formula	space group	case	functional	net spin moment [μB/atom]
VZr2S2Se4	C2/m	-	DFT-PBEsol	0.13
MnFeCo3Pd3	P4mm	on the lattice of MnFeCo3Ni3	DFT-PBEsol	1.02